Task: estimate the Meep, on r2SCAN+rVV10 with the gap of HSE06 result for Sb4TeSe5 (space group P21) (gap: HSE06).
Answer: two-pitch best-focus delta of the mask 11.7 nm and contrast of the reticle's dense line/space pattern 93.1 %

Task: estimate the DFT-r2SCAN result for PbMg₂N (space group R-3m, rhombohedral).
Answer: crystallographic density D$_x$ 6.03 g/cc, energy relative to competing phases 88 meV atom⁻¹, cohesion energy 3.28 eV per atom and electronic DOS g(E$_F$) 0.30 per eV per atom

Task: estimate the Boltzmann equation in the hybrid HSE06 result for pyrochlore Lu$_2$Mn$_2$O$_7$ (temperature: 300) (remark: without scattering by spins).
Answer: orientationally averaged κ$_{ph}$ at T = 300 K from the BTE with HSE06 force constants 3.69 W/(m·K), lattice thermal conductivity along the least conductive direction at 300 K (BTE, HSE06) 3.69 W/(m·K) and κ$_L$ anisotropy (max/min) at 300 K from the HSE06 phonon BTE 1.00

Q: What does DFT-PBEsol give for triclinic Pb$_2$Se$_7$O$_{16}$ (space group #1)?
A: The B$_0$ is 13 GPa.

Q: What does r2SCAN+rVV10 give for the (0001) face of rhombohedral Sn$_2$Te$_3$ (space group #166)?
A: The workfunction is 4.9 eV.

Q: What does Boltzmann equation in r2SCAN give for Rb2Pd3Te4 (space group Fmmm) (temperature: 300)?
A: The Tr(κ$_L$)/3 (r2SCAN, T = 300 K) is 0.53 W/(m·K), the lowest directional κ$_L$ at 300 K (r2SCAN, phonon BTE) is 0.24 W/(m·K), the highest-to-lowest directional ratio of lattice thermal conductivity κ$_l$ at 300 K obtained by solving the BTE with r2SCAN force constants is 2.94, the mean relative phonon linewidth at 300 K (BTE, r2SCAN) is 3.40 % and the relative coherence contribution to the lattice thermal conductivity at 300 K (BTE, r2SCAN) is 13.00 %.

Q: What does DFT-r2SCAN give for the (107) surface of Hg3Cd3In (space group I4mm)?
A: The surface energy per unit area is 0.5 J/m2.

Task: estimate the Boltzmann equation in r2SCAN+U result for tetragonal Ca$_5$Mg$_4$V$_6$O$_{24}$ (space group #98) (temperature: 300).
Answer: average κ$_{lat}$ (r2SCAN+U, 300 K) 3.12 W/(m·K), smallest principal value of the lattice thermal conductivity tensor at 300 K from the Boltzmann transport equation with r²SCAN+U 2.76 W/(m·K), ratio of maximum to minimum directional lattice thermal conductivity at 300 K from the Boltzmann transport equation with r2SCAN+U 1.20, mode-averaged phonon linewidth normalized by frequency at 300 K in r2SCAN with a Hubbard U correction 1.9 % and relative contribution of phonon coherences to the lattice thermal conductivity at 300 K (BTE, r2SCAN+U) 28.77 %